* tetragonal Pd4BaP2 (P42/mnm): r2SCAN meta-GGA mean Bader atomic volume of barium 22.5 Å^3, mean Bader atomic volume of palladium 17.1 Å^3, mean Bader atomic volume of phosphorus 16.6 Å^3
* tetragonal AuAg2Zr (I-4m2): r2SCAN meta-GGA mean Bader atomic volume of zirconium 14.1 Å^3, mean Bader atomic volume of silver 18.3 Å^3, mean Bader atomic volume of gold 22.6 Å^3
* trigonal Ca2CN2F2 (P-3m1): r2SCAN meta-GGA mean Bader atomic volume of calcium 11.9 Å^3, mean Bader atomic volume of carbon 7.7 Å^3, mean Bader atomic volume of nitrogen 19.2 Å^3, mean Bader atomic volume of fluorine 14.4 Å^3
* monoclinic Pd4TiZrHfP4 (Pm): r2SCAN meta-GGA mean Bader atomic volume of hafnium 13.0 Å^3, mean Bader atomic volume of zirconium 12.9 Å^3, mean Bader atomic volume of titanium 10.1 Å^3, mean Bader atomic volume of palladium 17.1 Å^3, mean Bader atomic volume of phosphorus 18.4 Å^3
* monoclinic In3ZnCa2 (Cm): r2SCAN meta-GGA mean Bader atomic volume of calcium 15.6 Å^3, mean Bader atomic volume of zinc 24.0 Å^3, mean Bader atomic volume of indium 32.5 Å^3
* cubic AuAgCu2 (Fm-3m): r2SCAN meta-GGA mean Bader atomic volume of copper 11.5 Å^3, mean Bader atomic volume of silver 15.7 Å^3, mean Bader atomic volume of gold 19.1 Å^3
* langasite-type TaFe3Sr3Si2O14: r2SCAN+U mean Bader atomic volume of strontium 17.3 Å^3, mean Bader atomic volume of iron 8.8 Å^3, mean Bader atomic volume of tantalum 8.9 Å^3, mean Bader atomic volume of silicon 2.9 Å^3, mean Bader atomic volume of oxygen 15.4 Å^3
* AmCu2 (P6/mmm): r2SCAN meta-GGA mean Bader atomic volume of americium 22.2 Å^3, mean Bader atomic volume of copper 17.8 Å^3
* tetragonal Al2Zn2La (I4/mmm): r2SCAN meta-GGA mean Bader atomic volume of lanthanum 23.0 Å^3, mean Bader atomic volume of zinc 22.5 Å^3, mean Bader atomic volume of aluminum 15.3 Å^3
* β-BiCsS2 (P21/c): r2SCAN+rVV10 mean Bader atomic volume of cesium 37.8 Å^3, mean Bader atomic volume of bismuth 26.8 Å^3, mean Bader atomic volume of sulfur 34.0 Å^3
* rhombohedral CaRb6Cl8 (R-3): r2SCAN+rVV10 mean Bader atomic volume of rubidium 27.3 Å^3, mean Bader atomic volume of calcium 13.1 Å^3, mean Bader atomic volume of chlorine 35.5 Å^3
* C4H10N12O8 (C2/c): r2SCAN+rVV10 mean Bader atomic volume of carbon 6.4 Å^3, mean Bader atomic volume of hydrogen 3.3 Å^3, mean Bader atomic volume of oxygen 16.2 Å^3, mean Bader atomic volume of nitrogen 10.9 Å^3
* FrK4F5 (C2/m): r2SCAN meta-GGA mean Bader atomic volume of francium 36.9 Å^3, mean Bader atomic volume of potassium 20.0 Å^3, mean Bader atomic volume of fluorine 18.3 Å^3
* orthorhombic MnLi2GeO4 (Pmn21): r2SCAN+U mean Bader atomic volume of lithium 3.0 Å^3, mean Bader atomic volume of manganese 12.0 Å^3, mean Bader atomic volume of germanium 7.8 Å^3, mean Bader atomic volume of oxygen 15.8 Å^3
* tetragonal AlKPo2 (I4/mcm): r2SCAN+rVV10 mean Bader atomic volume of potassium 21.9 Å^3, mean Bader atomic volume of aluminum 10.6 Å^3, mean Bader atomic volume of polonium 51.9 Å^3
* tetragonal strontium dioxide (P42/mnm): r2SCAN meta-GGA mean Bader atomic volume of strontium 16.7 Å^3, mean Bader atomic volume of oxygen 14.5 Å^3
* rhombohedral NiMnP2O8 (R3): r2SCAN+U mean Bader atomic volume of nickel 9.5 Å^3, mean Bader atomic volume of manganese 6.6 Å^3, mean Bader atomic volume of phosphorus 2.8 Å^3, mean Bader atomic volume of oxygen 14.3 Å^3
* Sr5Mg19Si12 (P-62m): r2SCAN meta-GGA mean Bader atomic volume of strontium 20.6 Å^3, mean Bader atomic volume of magnesium 7.2 Å^3, mean Bader atomic volume of silicon 46.5 Å^3
* monoclinic IrCoTi2As2 (Pm): r2SCAN meta-GGA mean Bader atomic volume of titanium 10.1 Å^3, mean Bader atomic volume of cobalt 13.9 Å^3, mean Bader atomic volume of iridium 21.4 Å^3, mean Bader atomic volume of arsenic 19.6 Å^3
* tetragonal Rh2NiCo (P4/mmm): r2SCAN meta-GGA mean Bader atomic volume of cobalt 10.2 Å^3, mean Bader atomic volume of nickel 10.6 Å^3, mean Bader atomic volume of rhodium 14.8 Å^3
* tetragonal AlZr4Si (P4/mcc): r2SCAN meta-GGA mean Bader atomic volume of zirconium 19.1 Å^3, mean Bader atomic volume of aluminum 22.4 Å^3, mean Bader atomic volume of silicon 22.3 Å^3
* Sc5TiP6 (C2/m): r2SCAN meta-GGA mean Bader atomic volume of scandium 10.4 Å^3, mean Bader atomic volume of titanium 10.1 Å^3, mean Bader atomic volume of phosphorus 25.9 Å^3
* cubic ZnPt2Hf (Fm-3m): r2SCAN meta-GGA mean Bader atomic volume of hafnium 11.9 Å^3, mean Bader atomic volume of platinum 20.9 Å^3, mean Bader atomic volume of zinc 11.5 Å^3
* Mn2Pt5Ga (Pbam): r2SCAN meta-GGA mean Bader atomic volume of manganese 9.7 Å^3, mean Bader atomic volume of platinum 17.8 Å^3, mean Bader atomic volume of gallium 10.6 Å^3
* monoclinic Tl5KBr6 (C2/m): r2SCAN+rVV10 mean Bader atomic volume of potassium 21.6 Å^3, mean Bader atomic volume of thallium 33.1 Å^3, mean Bader atomic volume of bromine 40.5 Å^3
* pyrite-type SnN2: r2SCAN meta-GGA mean Bader atomic volume of tin 11.3 Å^3, mean Bader atomic volume of nitrogen 10.8 Å^3
* monoclinic PaEuBa2O6 (P21/c): r2SCAN meta-GGA mean Bader atomic volume of barium 24.2 Å^3, mean Bader atomic volume of europium 15.1 Å^3, mean Bader atomic volume of protactinium 15.4 Å^3, mean Bader atomic volume of oxygen 15.4 Å^3
* CaNiGe3 (Cmmm): r2SCAN meta-GGA mean Bader atomic volume of calcium 13.4 Å^3, mean Bader atomic volume of nickel 15.2 Å^3, mean Bader atomic volume of germanium 21.2 Å^3
* monoclinic Sm2NdNa3S6 (C2/m): r2SCAN meta-GGA mean Bader atomic volume of sodium 9.5 Å^3, mean Bader atomic volume of neodymium 18.9 Å^3, mean Bader atomic volume of samarium 17.7 Å^3, mean Bader atomic volume of sulfur 34.1 Å^3
* monoclinic RhCr (C2/m): r2SCAN meta-GGA mean Bader atomic volume of chromium 10.9 Å^3, mean Bader atomic volume of rhodium 16.3 Å^3
* hexagonal Ni3Mo2Ge (P63/mmc): r2SCAN meta-GGA mean Bader atomic volume of molybdenum 14.4 Å^3, mean Bader atomic volume of nickel 11.0 Å^3, mean Bader atomic volume of germanium 12.8 Å^3
* orthorhombic Zn2CaBa (Amm2): r2SCAN meta-GGA mean Bader atomic volume of barium 33.5 Å^3, mean Bader atomic volume of calcium 19.8 Å^3, mean Bader atomic volume of zinc 36.0 Å^3